When CuIn2SnO6 (P-6m2) is calculated with r2SCAN+rVV10, the density of states within about 0.2 eV of the Fermi level is 0.098 states/eV per atom, the spin polarisation near the Fermi level is -49.73 % and the largest spin moment on one atom is 0.708 μB.
We ran DFT (PBE) on TiAl3-type NbGa3 and found that its density of states within about 0.2 eV of the Fermi level is 0.165 states/eV per atom and its mean Fermi velocity is 3.342 10⁵ m/s.
We ran DFT (PBE) on IrNi3Ge2Si2 (Pm) (+3% biaxial strain in the (001) plane, other dimensions held) and found that its density of states within about 0.2 eV of the Fermi level is 0.323 states/eV per atom, its energy relative to the unstrained cell is 25.72 meV/atom and its mean in-plane stress, positive in tension is 9.558 GPa.
We ran DFT (PBEsol) on Cr2Ga (No. 139) and found that its density of states within about 0.2 eV of the Fermi level is 0.875 states/eV per atom, its mean Fermi velocity is 2.675 10⁵ m/s, its shear modulus (Hill average) is 106.8 GPa, its Young's modulus (Hill average) is 274.1 GPa, its elastic constant C11 is 357.2 GPa and its elastic constant C12 is 150.5 GPa.
When Zr2TiMoN4 (No. 119) (+2% biaxial strain in the (001) plane, other dimensions held) is calculated with DFT (r2SCAN), the density of states within about 0.2 eV of the Fermi level is 0.574 states/eV per atom, the energy relative to the unstrained cell is 17.92 meV/atom and the mean in-plane stress, positive in tension is 12.32 GPa.
When PtNiGeSi (Pm) (+3% biaxial strain in the (100) plane, other dimensions held) is calculated with r2SCAN+rVV10, the density of states within about 0.2 eV of the Fermi level is 0.288 states/eV per atom.
When CdZn9 (No. 38) is calculated with DFT (PBEsol) (remark: doubtful: the k-mesh, or the interpolation on it, may be too coarse), the density of states within about 0.2 eV of the Fermi level is 0.246 states/eV per atom.
We ran DFT (PBE) on TiMo3C4 (No. 12) (+0.5% biaxial strain in the (001) plane) and found that its density of states within about 0.2 eV of the Fermi level is 0.433 states/eV per atom.
We ran DFT (r2SCAN) on GeSi5C2 (No. 25) and found that its density of states within about 0.2 eV of the Fermi level is 0.043 states/eV per atom.
We ran DFT (r2SCAN) on CoIrPAs (Pmm2) and found that its density of states within about 0.2 eV of the Fermi level is 0.560 states/eV per atom.
When SnZnSSe (No. 123) (on the lattice of PbZnSSe) is calculated with DFT (r2SCAN), the density of states within about 0.2 eV of the Fermi level is 0.211 states/eV per atom and the mean Fermi velocity is 8.264 10⁵ m/s.
When Cu5NiSn2 (No. 25) (-1.2% uniaxial strain along [001]) is calculated with DFT (PBEsol), the density of states within about 0.2 eV of the Fermi level is 0.343 states/eV per atom and the uniaxial stress, positive in tension is -1.090 GPa.
When Hf4WSi5 (No. 166) (at 9 GPa) is calculated with DFT (r2SCAN), the density of states within about 0.2 eV of the Fermi level is 0.228 states/eV per atom.
We ran DFT (PBEsol) on PtPd2 (I4/mmm) (on the lattice of PtNi2) and found that its density of states within about 0.2 eV of the Fermi level is 1.443 states/eV per atom and its mean Fermi velocity is 4.038 10⁵ m/s.
We ran DFT (PBE) on TiWO5 (Amm2) (-2.4% biaxial strain in the (001) plane) (remark: doubtful) and found that its density of states within about 0.2 eV of the Fermi level is 0.086 states/eV per atom.
When Y3ScCu4 (No. 229) (-0.5% biaxial strain in the (111) plane) is calculated with DFT (PBEsol), the density of states within about 0.2 eV of the Fermi level is 0.633 states/eV per atom, the energy relative to the unstrained cell is 0.496 meV/atom and the mean in-plane stress, positive in tension is -0.762 GPa.